crystal, symmetry, case, functional, remark, result
Cs2MgBr4, I4/mmm, -, MS1, doubtful, hole mass (harmonic mean over directions) 1.778 m_e
In2F3, C2/m, -, EV93, -, hole mass (harmonic mean over directions) 0.821 m_e
Pb2Ca2SbBiS, I4mm, -, rSCAN, -, hole mass (harmonic mean over directions) 0.385 m_e
Pb4CdS3Se2, R3m, -, DFT-LDA, -, hole mass (harmonic mean over directions) 0.197 m_e
KC2N5H4O6, P1, "two-dimensional (2D) nanosheet, 2 layers", r²SCAN+rVV10, -, hole mass (harmonic mean over directions) 2.254 m_e
NaAg3ZrSe2S2, Cmm2, -, BLYP, -, hole mass (harmonic mean over directions) 0.776 m_e; shear modulus (Hill average) 11.83 GPa; Young's modulus (Hill average) 30.56 GPa; highest zone-centre vibration of the computed cell 335.1 cm⁻¹; Poisson's ratio (Hill average) 0.292; longitudinal speed of sound in a polycrystal 3.104 km/s
LaScTa2O8, P2, -, r²SCAN, doubtful, hole mass (harmonic mean over directions) 4.769 m_e
MgZn3W4O16, C2, -, GGA-PBEsol, doubtful, hole mass (harmonic mean over directions) 2.152 m_e
PbSnSSe, P21/m, -, DFT-LDA, doubtful, hole mass (harmonic mean over directions) 0.119 m_e
CdZn2Te3, Cmc21, -, GGA-PBEsol, -, hole mass (harmonic mean over directions) 0.204 m_e; shear modulus (Hill average) 19.70 GPa; Young's modulus (Hill average) 51.83 GPa; Poisson's ratio (Hill average) 0.316; longitudinal speed of sound in a polycrystal 3.548 km/s
K4InBr4Cl, I4/m, -, SCAN+rVV10, -, hole mass (harmonic mean over directions) 1.251 m_e
Al2Se5, C2/m, "sheet, 4 layers", DFT-LDA, -, hole mass (harmonic mean over directions) 0.639 m_e
γ-indium(II) selenide, R3m, "two-dimensional (2D) nanosheet, 3 layers", SCAN+rVV10, -, hole mass (harmonic mean over directions) 3.282 m_e
Mo4Se3Te5, Cm, -, GLLB-SC, -, hole mass (harmonic mean over directions) 1.750 m_e
Ba4H4Se4I3Br, Cm, -, r²SCAN, -, hole mass (harmonic mean over directions) 2.223 m_e; energy of mixing from BaHSeI and BaHSeBr in the P63mc structure 3.658 meV/atom
Ca4Bi4O8IBr3, Cm, -, r²SCAN, -, hole mass (harmonic mean over directions) 1.747 m_e
CaAgAsO4, I-4, -, GGA-PBEsol, -, hole mass (harmonic mean over directions) 4.634 m_e; shear modulus (Hill average) 5.41 GPa; Young's modulus (Hill average) 15.67 GPa; elastic constant C11 73.86 GPa; elastic constant C12 55.57 GPa
RbSbTe2, R3m, -, WC, -, hole mass (harmonic mean over directions) 0.966 m_e
CdSn3At8, Pm, -, HSE, -, hole mass (harmonic mean over directions) 0.670 m_e
YScAl2O6, Pmn21, -, rMS-RPBEl, -, hole mass (harmonic mean over directions) 1.081 m_e
Ca3SnSe4, Pm-3m, -, GGA-PBEsol, doubtful: the gap is so narrow that the bands may be inverted, hole mass (harmonic mean over directions) 0.024 m_e
BaScCuSe3, P21/m, -, AM05, -, hole mass (harmonic mean over directions) 0.645 m_e
Ca2HgBr6, C2/m, "two-dimensional (2D) nanosheet, 1 layer", r²SCAN+D3(BJ), -, hole mass (harmonic mean over directions) 1.095 m_e
ScSbO4, P21/c, -, SCAN+rVV10, -, hole mass (harmonic mean over directions) 1.800 m_e